Relaxed structures from a DFT study of these cases:
- bis(ethylcyclopentadienyl)ruthenium adsorbed on a full inhibitor layer of butanethiol (bound by BuSH → C4H9S* + ½ H2; 5.9 per nm²) on bare Cu(100)
- the reaction Ru(EtCp)2 → C14H17Ru* + H* (by C-H scission; Ru(EtCp)2 = bis(ethylcyclopentadienyl)ruthenium) at a full inhibitor layer of butanethiol (bound by BuSH → C4H9S* + ½ H2; 5.9 per nm²) on bare Cu(100)
- the reaction [C4H9S]* + Ru(EtCp)2 → EtCp* + [C4H9S]Ru(EtCp) (Ru(EtCp)2 = bis(ethylcyclopentadienyl)ruthenium) at a full inhibitor layer of butanethiol (bound by BuSH → C4H9S* + ½ H2; 5.9 per nm²) on bare Cu(100)
- bis(ethylcyclopentadienyl)ruthenium adsorbed on a full inhibitor layer of butanethiol (bound by BuSH → C4H9S* + ½ H2; 5.9 per nm²), less one molecule per cell, on bare Cu(100)
- the reaction Ru(EtCp)2 → C14H17Ru* + H* (by C-H scission; Ru(EtCp)2 = bis(ethylcyclopentadienyl)ruthenium) at a full inhibitor layer of butanethiol (bound by BuSH → C4H9S* + ½ H2; 5.9 per nm²), less one molecule per cell, on bare Cu(100)
- the reaction [C4H9S]* + Ru(EtCp)2 → EtCp* + [C4H9S]Ru(EtCp) (Ru(EtCp)2 = bis(ethylcyclopentadienyl)ruthenium) at a full inhibitor layer of butanethiol (bound by BuSH → C4H9S* + ½ H2; 5.9 per nm²), less one molecule per cell, on bare Cu(100)

They can include metastable forms and reference structures, such as a clean host or a free molecule. Learned potentials proposed many of the starting structures, and made any amorphous part.

A slab (C38Cu64H72RuS6), relaxed in r2SCAN+rVV10 with the first 32 atoms held:
181
Lattice="10.07 0 0 0 10.07 0 0 0 32.5" pbc="T T F"
Cu 1.259 1.259 6
Cu 3.776 1.259 6
Cu 6.294 1.259 6
Cu 8.811 1.259 6
Cu 1.259 3.776 6
Cu 3.776 3.776 6
Cu 6.294 3.776 6
Cu 8.811 3.776 6
Cu 1.259 6.294 6
Cu 3.776 6.294 6
Cu 6.294 6.294 6
Cu 8.811 6.294 6
Cu 1.259 8.811 6
Cu 3.776 8.811 6
Cu 6.294 8.811 6
Cu 8.811 8.811 6
Cu 0 0 7.78
Cu 2.518 0 7.78
Cu 5.035 0 7.78
Cu 7.552 0 7.78
Cu 0 2.518 7.78
Cu 2.518 2.518 7.78
Cu 5.035 2.518 7.78
Cu 7.552 2.518 7.78
Cu 0 5.035 7.78
Cu 2.518 5.035 7.78
Cu 5.035 5.035 7.78
Cu 7.552 5.035 7.78
Cu 0 7.552 7.78
Cu 2.518 7.552 7.78
Cu 5.035 7.552 7.78
Cu 7.552 7.552 7.78
Cu 6.304 1.249 9.549
Cu 6.304 6.283 9.541
Cu 1.238 1.26 9.581
Cu 3.783 1.267 9.56
Cu 8.819 1.255 9.588
Cu 1.263 3.781 9.564
Cu 3.769 3.792 9.607
Cu 6.309 3.776 9.585
Cu 8.789 3.756 9.569
Cu 1.239 6.295 9.579
Cu 3.783 6.3 9.557
Cu 8.823 6.29 9.584
Cu 1.261 8.819 9.563
Cu 3.768 8.832 9.603
Cu 6.309 8.817 9.583
Cu 8.791 8.795 9.568
Cu 4.989 2.569 11.35
Cu 0.019 5.022 11.323
Cu 2.552 7.63 11.34
Cu 4.986 7.61 11.336
Cu 0.016 10.057 11.326
Cu 2.542 0.001 11.409
Cu 0.057 2.475 11.413
Cu 7.554 2.494 11.378
Cu 2.552 2.593 11.351
Cu 2.545 5.035 11.407
Cu 4.982 4.985 11.354
Cu 7.565 5.014 11.418
Cu 0.057 7.512 11.418
Cu 7.561 7.535 11.359
Cu 4.98 10.024 11.358
Cu 7.561 10.051 11.432
S 6.189 6.304 12.733
S 6.177 1.251 12.769
S 9.008 3.785 12.899
S 9.006 8.822 12.905
S 1.846 1.367 13.078
S 1.844 6.408 13.066
H 3.967 1.626 14.187
H 3.969 6.703 14.164
H 0.849 4.107 14.276
H 0.841 9.168 14.285
C 2.938 1.782 14.514
C 9.854 4.105 14.513
C 6.623 6.302 14.514
H 7.692 6.519 14.539
C 2.938 6.841 14.495
C 9.846 9.148 14.521
C 6.59 1.261 14.564
H 7.655 1.494 14.595
H 6.788 4.176 14.647
H 2.804 2.852 14.701
H 2.786 7.908 14.684
H 6.782 9.209 14.734
H 9.55 0.089 14.812
H 9.574 5.121 14.8
H 6.04 2.093 15.008
H 6.087 7.134 14.977
H 5.227 4.799 15.151
C 6.306 4.991 15.197
H 5.217 9.818 15.248
H 9.818 2.109 15.28
H 9.829 7.148 15.275
C 6.294 10.026 15.274
H 2.84 4.958 15.519
C 9.527 3.114 15.607
C 9.534 8.148 15.611
H 2.824 9.976 15.553
C 2.608 0.964 15.75
C 2.62 6.013 15.727
H 8.45 3.092 15.789
H 8.458 8.116 15.799
H 1.548 6.062 15.94
H 1.534 1.02 15.958
C 6.771 5.018 16.649
C 6.792 0.014 16.72
H 7.883 0.123 16.717
H 1.263 3.398 16.738
H 7.866 5.082 16.683
H 4.471 6.398 16.749
H 1.274 8.451 16.731
H 4.457 1.371 16.765
C 0.183 3.467 16.902
C 0.194 8.495 16.906
C 3.386 1.421 16.979
C 3.399 6.457 16.96
H 6.709 2.897 17.066
H 10.058 4.518 17.146
H 6.412 5.937 17.12
H 6.774 7.953 17.121
H 6.406 0.916 17.203
H 3.17 2.48 17.164
H 3.191 7.515 17.159
H 10.049 9.536 17.172
H 5.194 3.737 17.372
C 6.28 3.825 17.448
H 5.3 8.786 17.604
C 6.387 8.878 17.552
H 9.986 1.534 17.85
H 10.065 6.539 17.814
H 3.205 4.562 17.992
C 9.843 2.593 18.079
C 9.881 7.587 18.065
H 3.245 9.615 18.065
C 3.069 0.612 18.231
C 3.063 5.627 18.194
H 8.788 2.735 18.327
H 8.822 7.68 18.309
H 2.021 0.726 18.519
H 6.533 3.911 18.505
H 2.021 5.766 18.488
H 6.769 8.949 18.572
H 0.361 2.82 18.971
H 3.694 5.883 19.048
H 0.382 7.819 18.967
H 3.686 0.921 19.077
H 5.989 6.43 19.178
H 8.374 5.198 19.497
H 4.148 3.336 19.859
H 6.514 2.054 19.956
C 6.518 6.299 20.11
C 7.779 5.647 20.279
H 5.421 9.299 20.443
C 4.746 3.177 20.744
H 8.525 1.052 20.823
C 6.005 2.503 20.797
H 4.042 7.272 20.97
H 9.047 2.705 21.155
Ru 6.267 4.58 21.431
C 6.063 6.759 21.386
C 5.116 9.08 21.468
C 8.828 1.74 21.617
C 4.843 7.583 21.647
C 8.117 5.702 21.666
H 4.228 9.676 21.687
H 9.746 1.348 22.058
C 6.479 2.521 22.147
C 4.425 3.61 22.067
H 9.011 5.301 22.119
H 5.917 9.412 22.131
C 7.061 6.387 22.345
H 3.538 4.149 22.362
C 7.734 1.89 22.667
H 4.487 7.389 22.663
C 5.493 3.207 22.928
H 7.491 0.904 23.082
H 7.017 6.594 23.404
H 8.101 2.488 23.507
H 5.554 3.388 23.991

A slab (C38Cu64H72RuS6), relaxed in r2SCAN+rVV10 with the first 32 atoms held:
181
Lattice="10.07 0 0 0 10.07 0 0 0 32.5" pbc="T T F"
Cu 1.259 1.259 6
Cu 3.776 1.259 6
Cu 6.294 1.259 6
Cu 8.811 1.259 6
Cu 1.259 3.776 6
Cu 3.776 3.776 6
Cu 6.294 3.776 6
Cu 8.811 3.776 6
Cu 1.259 6.294 6
Cu 3.776 6.294 6
Cu 6.294 6.294 6
Cu 8.811 6.294 6
Cu 1.259 8.811 6
Cu 3.776 8.811 6
Cu 6.294 8.811 6
Cu 8.811 8.811 6
Cu 0 0 7.78
Cu 2.518 0 7.78
Cu 5.035 0 7.78
Cu 7.552 0 7.78
Cu 0 2.518 7.78
Cu 2.518 2.518 7.78
Cu 5.035 2.518 7.78
Cu 7.552 2.518 7.78
Cu 0 5.035 7.78
Cu 2.518 5.035 7.78
Cu 5.035 5.035 7.78
Cu 7.552 5.035 7.78
Cu 0 7.552 7.78
Cu 2.518 7.552 7.78
Cu 5.035 7.552 7.78
Cu 7.552 7.552 7.78
Cu 6.305 1.249 9.551
Cu 1.237 1.257 9.577
Cu 3.786 1.267 9.555
Cu 8.819 1.255 9.593
Cu 1.261 3.778 9.557
Cu 3.773 3.794 9.602
Cu 6.31 3.779 9.587
Cu 8.787 3.753 9.568
Cu 1.237 6.296 9.573
Cu 3.788 6.3 9.552
Cu 6.306 6.284 9.551
Cu 8.819 6.296 9.591
Cu 1.257 8.817 9.559
Cu 3.775 8.833 9.598
Cu 6.314 8.815 9.587
Cu 8.791 8.789 9.577
Cu 2.558 2.592 11.33
Cu 4.99 2.573 11.346
Cu 0.014 5.02 11.301
Cu 2.561 7.629 11.311
Cu 4.993 7.609 11.341
Cu 0.013 10.053 11.321
Cu 0.07 2.472 11.43
Cu 7.555 2.49 11.381
Cu 2.545 5.03 11.393
Cu 4.979 4.989 11.358
Cu 7.552 5.018 11.433
Cu 0.071 7.51 11.448
Cu 7.561 7.529 11.384
Cu 4.979 10.025 11.358
Cu 2.544 10.066 11.399
Cu 7.552 10.05 11.44
S 6.166 1.259 12.775
S 6.168 6.296 12.772
S 8.985 3.799 12.872
S 8.988 8.836 12.905
S 1.819 1.374 13.046
S 1.808 6.42 13.021
H 3.904 6.881 14.111
H 3.909 1.799 14.169
H 0.783 4.303 14.242
H 0.774 9.291 14.319
C 2.867 6.932 14.449
C 2.868 1.857 14.495
C 9.794 4.191 14.481
C 9.78 9.201 14.538
C 6.56 1.272 14.574
H 7.622 1.52 14.619
C 6.574 6.305 14.569
H 7.635 6.552 14.603
H 2.629 7.981 14.644
H 2.638 2.908 14.698
H 6.793 4.185 14.715
H 6.773 9.221 14.732
H 9.418 0.119 14.836
H 9.418 5.171 14.782
H 5.994 2.095 15.015
H 6.013 7.128 15.016
H 9.92 2.184 15.201
H 5.218 4.768 15.225
H 5.196 9.81 15.226
C 6.292 4.989 15.264
H 9.856 7.19 15.254
C 6.27 10.029 15.272
H 2.912 5.039 15.458
H 2.884 10.023 15.479
C 9.579 3.16 15.562
C 9.513 8.168 15.609
C 2.6 0.987 15.709
C 2.628 6.076 15.678
H 8.515 3.065 15.791
H 8.44 8.083 15.791
H 1.526 0.966 15.918
H 1.559 6.055 15.915
H 1.34 3.577 16.598
H 4.469 6.619 16.634
C 6.738 0.006 16.727
H 7.824 0.164 16.748
H 4.417 1.49 16.737
C 6.772 5.02 16.715
H 7.855 5.197 16.731
H 1.227 8.554 16.746
C 0.272 3.541 16.825
C 3.407 6.578 16.887
C 0.148 8.514 16.919
C 3.346 1.453 16.955
H 6.906 2.879 17.019
H 10.067 4.561 17.116
H 3.11 7.611 17.096
H 6.841 7.942 17.114
H 6.303 0.879 17.222
H 3.05 2.482 17.19
H 6.324 5.875 17.232
H 9.927 9.526 17.226
H 5.361 3.575 17.489
C 6.44 3.75 17.48
H 5.294 8.675 17.519
C 6.373 8.836 17.527
H 0.187 1.562 17.692
H 0.078 6.512 17.738
C 0.01 2.599 17.986
H 3.522 4.697 17.963
C 9.904 7.533 18.04
H 3.397 9.602 17.961
C 3.205 5.729 18.135
C 3.091 0.56 18.164
H 9.048 2.676 18.335
H 8.843 7.554 18.299
H 2.031 0.539 18.42
H 2.153 5.705 18.43
H 6.783 3.792 18.516
H 6.686 8.932 18.568
H 0.659 2.815 18.838
H 0.405 7.755 18.944
H 3.641 0.896 19.045
H 3.78 6.116 18.979
H 7.911 1.004 19.235
H 8.693 4.77 19.537
H 5.512 2.161 19.632
H 9.993 10.048 19.702
H 6.064 5.544 19.802
C 7.414 1.114 20.187
C 6.137 1.723 20.395
H 7.313 7.626 20.461
C 8.559 4.613 20.598
H 5.57 7.852 20.642
C 0.231 0.184 20.729
H 0.525 1.234 20.779
C 6.233 5.784 20.856
H 1.105 9.636 20.941
C 6.432 7.294 21.015
H 0.392 3.598 21.206
C 7.411 5.012 21.357
H 5.336 5.47 21.397
C 7.918 0.667 21.452
Ru 7.644 2.843 21.499
C 9.498 3.995 21.481
H 8.935 8.893 21.675
C 9.174 9.964 21.709
C 5.841 1.66 21.79
H 6.58 7.562 22.063
H 4.952 2.039 22.269
C 6.938 1.013 22.438
H 9.506 0.096 22.732
C 7.657 4.639 22.719
C 8.94 4.012 22.796
H 7.024 0.815 23.497
H 6.977 4.801 23.543
H 9.404 3.618 23.688

A slab (C34Cu64H63RuS5), relaxed in r2SCAN+rVV10 with the first 32 atoms held:
167
Lattice="10.07 0 0 0 10.07 0 0 0 30" pbc="T T F"
Cu 1.259 1.259 6
Cu 3.776 1.259 6
Cu 6.294 1.259 6
Cu 8.811 1.259 6
Cu 1.259 3.776 6
Cu 3.776 3.776 6
Cu 6.294 3.776 6
Cu 8.811 3.776 6
Cu 1.259 6.294 6
Cu 3.776 6.294 6
Cu 6.294 6.294 6
Cu 8.811 6.294 6
Cu 1.259 8.811 6
Cu 3.776 8.811 6
Cu 6.294 8.811 6
Cu 8.811 8.811 6
Cu 0 0 7.78
Cu 2.518 0 7.78
Cu 5.035 0 7.78
Cu 7.552 0 7.78
Cu 0 2.518 7.78
Cu 2.518 2.518 7.78
Cu 5.035 2.518 7.78
Cu 7.552 2.518 7.78
Cu 0 5.035 7.78
Cu 2.518 5.035 7.78
Cu 5.035 5.035 7.78
Cu 7.552 5.035 7.78
Cu 0 7.552 7.78
Cu 2.518 7.552 7.78
Cu 5.035 7.552 7.78
Cu 7.552 7.552 7.78
Cu 1.238 1.236 9.549
Cu 3.774 1.249 9.547
Cu 6.301 1.253 9.55
Cu 1.25 3.782 9.548
Cu 6.304 3.771 9.546
Cu 6.3 6.319 9.541
Cu 8.804 1.252 9.583
Cu 3.774 3.78 9.58
Cu 8.828 3.771 9.629
Cu 1.256 6.303 9.559
Cu 3.779 6.308 9.56
Cu 8.831 6.308 9.586
Cu 1.255 8.803 9.586
Cu 3.769 8.823 9.637
Cu 6.308 8.813 9.603
Cu 8.792 8.792 9.581
Cu 0 0.007 11.33
Cu 2.529 2.54 11.29
Cu 4.949 2.589 11.332
Cu 2.59 4.96 11.347
Cu 5.005 5.004 11.312
Cu 7.588 5.014 11.322
Cu 7.52 0.029 11.436
Cu 10.068 2.527 11.401
Cu 7.604 2.573 11.368
Cu 10.057 4.984 11.383
Cu 0.041 7.522 11.439
Cu 7.535 7.517 11.425
Cu 2.572 7.594 11.388
Cu 5.001 7.602 11.384
Cu 2.533 10.056 11.419
Cu 4.986 10.058 11.371
S 6.182 1.399 12.749
S 6.227 6.126 12.801
S 1.42 6.195 12.79
S 8.868 8.853 12.816
S 1.464 1.425 12.915
H 7.66 3.821 13.9
H 3.246 2.216 14.328
H 8.606 5.221 14.33
H 5.88 9.164 14.449
C 2.173 2.089 14.503
C 6.483 5.496 14.522
C 6.083 1.222 14.584
H 1.727 3.079 14.624
C 7.725 4.64 14.629
H 3.177 4.801 14.648
C 1.554 6.203 14.635
H 0.37 9.141 14.567
C 9.35 9.204 14.553
H 4.361 10.012 14.564
H 9.083 0.179 14.727
H 5.586 4.925 14.766
H 3.673 6.468 14.86
H 7.107 1.251 14.963
H 5.553 2.101 14.963
H 0.754 5.548 14.994
H 1.335 7.222 14.961
C 5.385 10.002 14.957
C 2.906 5.74 15.145
H 6.534 6.368 15.179
H 9.094 2.414 15.303
H 8.973 7.249 15.367
H 2.352 0.22 15.549
H 7.624 8.362 15.507
C 8.714 8.292 15.581
C 1.891 1.204 15.702
H 0.816 1.033 15.787
H 10.04 3.708 16.016
C 7.9 4.063 16.027
C 9.108 3.145 16.118
H 6.997 3.508 16.303
H 5.206 7.626 16.379
H 3.665 8.462 16.483
C 5.381 9.776 16.464
H 4.408 4.017 16.718
C 2.863 5.534 16.659
H 7.983 4.873 16.762
C 4.697 8.475 16.841
H 6.414 9.782 16.83
H 3.465 2.027 16.919
H 2.019 4.874 16.889
H 4.884 0.544 16.962
C 2.394 1.818 17.003
C 9.157 8.659 16.996
H 9.143 2.609 17.07
H 1.908 2.788 17.147
H 0.176 8.553 17.073
C 4.135 4.935 17.245
H 4.982 5.618 17.164
H 2.636 6.485 17.156
H 8.944 9.721 17.175
H 8.707 6.751 17.924
H 4.682 8.311 17.922
H 7.391 7.918 18.021
C 8.479 7.81 18.065
H 2.613 10.03 18.106
C 2.127 0.933 18.213
H 1.055 0.757 18.332
H 4.005 4.683 18.302
H 5.524 2.315 18.351
H 10.026 4.916 18.363
C 6.484 2.412 18.834
H 7.214 0.295 18.955
H 2.499 1.391 19.133
H 0.949 3.666 19.105
H 8.806 8.089 19.07
C 7.38 1.343 19.15
H 6.665 4.622 19.159
C 7.086 3.632 19.267
C 0.387 4.581 19.309
H 1.089 5.343 19.651
C 8.533 1.912 19.779
C 8.356 3.332 19.857
H 9.4 1.371 20.131
C 9.363 4.322 20.348
H 8.854 5.258 20.597
Ru 6.782 2.33 20.993
H 9.819 3.956 21.273
H 8.491 9.626 21.637
H 3.944 2.003 21.655
C 4.923 2.06 22.108
H 5.586 9.994 22.136
C 5.793 0.958 22.367
H 5.171 4.249 22.504
C 5.572 3.249 22.557
C 8.379 9.425 22.704
H 7.539 8.74 22.827
C 6.99 1.456 22.978
C 6.843 2.877 23.094
H 9.275 8.914 23.058
H 9.051 1.277 23.42
C 8.154 0.653 23.47
H 7.575 3.548 23.518
H 8.001 0.424 24.532

A slab (C34Cu64H63RuS5), relaxed in r2SCAN+rVV10 with the first 32 atoms held:
167
Lattice="10.07 0 0 0 10.07 0 0 0 30" pbc="T T F"
Cu 1.259 1.259 6
Cu 3.776 1.259 6
Cu 6.294 1.259 6
Cu 8.811 1.259 6
Cu 1.259 3.776 6
Cu 3.776 3.776 6
Cu 6.294 3.776 6
Cu 8.811 3.776 6
Cu 1.259 6.294 6
Cu 3.776 6.294 6
Cu 6.294 6.294 6
Cu 8.811 6.294 6
Cu 1.259 8.811 6
Cu 3.776 8.811 6
Cu 6.294 8.811 6
Cu 8.811 8.811 6
Cu 0 0 7.78
Cu 2.518 0 7.78
Cu 5.035 0 7.78
Cu 7.552 0 7.78
Cu 0 2.518 7.78
Cu 2.518 2.518 7.78
Cu 5.035 2.518 7.78
Cu 7.552 2.518 7.78
Cu 0 5.035 7.78
Cu 2.518 5.035 7.78
Cu 5.035 5.035 7.78
Cu 7.552 5.035 7.78
Cu 0 7.552 7.78
Cu 2.518 7.552 7.78
Cu 5.035 7.552 7.78
Cu 7.552 7.552 7.78
Cu 3.773 1.249 9.548
Cu 6.301 1.253 9.547
Cu 1.251 3.781 9.549
Cu 6.304 3.771 9.546
Cu 6.3 6.318 9.544
Cu 1.24 1.238 9.55
Cu 8.805 1.254 9.582
Cu 3.773 3.78 9.581
Cu 8.828 3.772 9.629
Cu 1.256 6.302 9.557
Cu 3.779 6.307 9.56
Cu 8.829 6.308 9.586
Cu 1.256 8.805 9.585
Cu 3.768 8.822 9.636
Cu 6.307 8.811 9.601
Cu 8.794 8.792 9.578
Cu 0.004 0.012 11.328
Cu 2.529 2.541 11.296
Cu 4.948 2.589 11.33
Cu 2.591 4.96 11.349
Cu 5.005 5.005 11.316
Cu 7.587 5.015 11.326
Cu 7.519 0.031 11.426
Cu 0 2.528 11.404
Cu 7.606 2.573 11.368
Cu 10.055 4.984 11.383
Cu 0.042 7.523 11.433
Cu 7.53 7.514 11.427
Cu 2.574 7.594 11.387
Cu 5.002 7.597 11.384
Cu 2.534 10.055 11.421
Cu 4.985 10.052 11.369
S 6.181 1.396 12.739
S 6.227 6.11 12.818
S 1.413 6.197 12.784
S 8.863 8.854 12.796
S 1.476 1.422 12.927
H 7.621 3.757 13.91
H 8.589 5.152 14.301
H 3.263 2.165 14.363
C 2.187 2.057 14.529
C 6.475 5.454 14.534
H 0.353 9.156 14.548
H 5.905 9.167 14.452
C 9.332 9.196 14.535
C 6.09 1.228 14.573
C 7.708 4.583 14.627
C 1.528 6.215 14.63
H 4.38 10.003 14.575
H 9.043 0.163 14.722
H 1.76 3.055 14.654
H 3.135 4.795 14.662
H 5.571 4.891 14.772
H 7.116 1.268 14.947
H 3.646 6.456 14.882
H 1.32 7.24 14.947
H 5.553 2.103 14.95
H 0.715 5.575 14.984
C 5.407 10.003 14.959
C 2.867 5.736 15.156
H 6.537 6.316 15.203
H 9.088 2.362 15.284
H 8.99 7.223 15.308
H 7.627 8.31 15.489
C 8.718 8.256 15.548
H 2.333 0.182 15.569
C 1.872 1.167 15.716
H 0.794 0.996 15.764
H 10.059 3.667 15.937
C 7.925 4.026 16.028
C 9.133 3.105 16.085
H 7.026 3.484 16.348
H 5.225 7.642 16.41
H 3.688 8.49 16.514
C 5.417 9.792 16.467
H 8.051 4.854 16.736
C 2.808 5.533 16.67
H 4.329 3.993 16.761
H 6.452 9.787 16.828
H 1.96 4.877 16.899
C 4.724 8.5 16.864
H 4.936 0.572 16.96
C 2.326 1.758 17.048
H 3.405 1.937 17.025
H 9.214 2.58 17.041
H 0.198 8.551 17.014
C 9.174 8.597 16.965
H 4.93 5.606 17.13
H 1.861 2.741 17.177
H 2.585 6.488 17.162
H 8.906 9.639 17.187
C 4.079 4.935 17.257
H 8.856 6.633 17.817
H 4.718 8.351 17.947
H 7.474 7.709 17.981
C 8.566 7.669 18.005
H 2.433 9.952 18.136
C 1.966 0.866 18.229
H 0.885 0.712 18.282
H 3.977 4.73 18.327
H 6.762 4.705 18.45
H 9.989 4.731 18.518
H 6.806 1.485 19.026
H 8.885 7.916 19.02
H 2.287 1.298 19.179
H 5.622 0.209 19.295
H 0.95 3.54 19.317
H 8.614 2.84 19.409
H 7.339 9.913 19.425
C 0.156 4.272 19.48
C 6.901 5.062 19.458
C 6.583 0.602 19.631
H 4.386 2.309 19.563
H 5.3 6.616 19.667
C 8.987 3.61 20.09
H 0.541 5.058 20.135
C 6.125 6.074 20.103
C 7.898 4.593 20.376
C 4.563 2.591 20.59
H 9.264 3.098 21.017
H 2.997 4.153 20.951
C 6.54 0.947 21.113
Ru 5.908 4.195 21.173
C 3.828 3.574 21.323
C 5.584 2.052 21.441
C 6.633 6.236 21.429
H 7.539 1.219 21.468
C 7.722 5.325 21.596
H 6.253 0.052 21.678
H 6.258 6.921 22.174
H 8.318 5.203 22.489
C 4.389 3.651 22.635
C 5.469 2.718 22.705
H 4.054 4.299 23.43
H 6.093 2.534 23.568

A slab (C20Cu64H45S5), relaxed in r2SCAN+rVV10 with the first 32 atoms held:
134
Lattice="10.07 0 0 0 10.07 0 0 0 27.5" pbc="T T F"
Cu 1.259 1.259 6
Cu 3.776 1.259 6
Cu 6.294 1.259 6
Cu 8.811 1.259 6
Cu 1.259 3.776 6
Cu 3.776 3.776 6
Cu 6.294 3.776 6
Cu 8.811 3.776 6
Cu 1.259 6.294 6
Cu 3.776 6.294 6
Cu 6.294 6.294 6
Cu 8.811 6.294 6
Cu 1.259 8.811 6
Cu 3.776 8.811 6
Cu 6.294 8.811 6
Cu 8.811 8.811 6
Cu 0 0 7.78
Cu 2.518 0 7.78
Cu 5.035 0 7.78
Cu 7.552 0 7.78
Cu 0 2.518 7.78
Cu 2.518 2.518 7.78
Cu 5.035 2.518 7.78
Cu 7.552 2.518 7.78
Cu 0 5.035 7.78
Cu 2.518 5.035 7.78
Cu 5.035 5.035 7.78
Cu 7.552 5.035 7.78
Cu 0 7.552 7.78
Cu 2.518 7.552 7.78
Cu 5.035 7.552 7.78
Cu 7.552 7.552 7.78
Cu 1.236 1.237 9.546
Cu 3.774 1.247 9.547
Cu 6.297 1.249 9.549
Cu 1.25 3.787 9.546
Cu 6.305 3.77 9.546
Cu 6.305 6.315 9.544
Cu 8.8 1.253 9.579
Cu 3.775 3.782 9.578
Cu 8.827 3.773 9.63
Cu 1.259 6.305 9.56
Cu 3.781 6.308 9.56
Cu 8.832 6.308 9.589
Cu 1.256 8.806 9.586
Cu 3.771 8.82 9.639
Cu 6.307 8.809 9.604
Cu 8.793 8.791 9.58
Cu 10.064 0.013 11.327
Cu 2.526 2.543 11.279
Cu 4.944 2.588 11.33
Cu 5.01 5.004 11.313
Cu 7.599 5.005 11.337
Cu 7.514 0.027 11.431
Cu 10.061 2.534 11.395
Cu 7.597 2.566 11.368
Cu 2.597 4.962 11.35
Cu 10.064 4.99 11.386
Cu 0.047 7.529 11.441
Cu 7.535 7.51 11.427
Cu 2.58 7.6 11.389
Cu 5.009 7.587 11.389
Cu 4.979 10.045 11.38
Cu 2.527 10.061 11.418
S 6.176 1.399 12.744
S 6.241 6.095 12.818
S 1.425 6.205 12.789
S 8.86 8.859 12.811
S 1.444 1.445 12.901
H 7.678 3.814 14.045
H 3.194 2.311 14.31
C 2.126 2.146 14.484
H 8.561 5.252 14.48
H 0.363 9.246 14.532
C 9.341 9.236 14.541
C 6.137 1.31 14.587
H 1.642 3.119 14.602
C 6.426 5.478 14.557
C 1.534 6.272 14.633
H 5.988 9.243 14.554
H 9.007 0.189 14.731
H 3.151 4.867 14.735
H 4.455 10.059 14.726
C 7.681 4.655 14.75
H 5.529 4.889 14.758
H 7.172 1.395 14.926
H 5.59 2.189 14.938
H 3.65 6.541 14.89
H 1.312 7.303 14.918
H 0.727 5.632 15.002
C 5.501 0.019 15.056
C 2.873 5.827 15.185
H 6.416 6.357 15.205
H 9.068 7.244 15.288
H 2.34 0.273 15.512
H 9.123 2.504 15.628
H 7.709 8.306 15.588
C 8.803 8.267 15.572
C 1.88 1.254 15.684
H 0.807 1.076 15.796
H 9.968 3.921 16.232
C 7.809 4.135 16.18
C 9.073 3.306 16.37
H 6.93 3.53 16.426
H 5.446 7.765 16.569
C 5.585 9.919 16.57
C 2.804 5.689 16.706
H 3.894 8.575 16.704
H 3.491 2.049 16.864
H 4.309 4.142 16.869
H 7.802 4.977 16.884
H 0.384 8.6 16.912
H 6.636 9.941 16.881
C 2.419 1.858 16.975
H 1.949 5.05 16.957
C 4.939 8.619 17.023
C 9.358 8.579 16.96
H 5.106 0.698 17.068
H 1.952 2.836 17.132
H 4.924 5.758 17.188
H 2.587 6.665 17.154
H 9.054 9.594 17.246
C 4.064 5.101 17.328
H 9.128 2.855 17.363
H 9.282 6.579 17.784
C 8.911 7.581 18.017
H 7.819 7.526 18.071
H 4.971 8.491 18.107
H 2.629 10.061 18.059
C 2.17 0.973 18.189
H 1.099 0.817 18.342
H 3.939 4.935 18.399
H 9.283 7.851 19.008
H 2.578 1.415 19.1
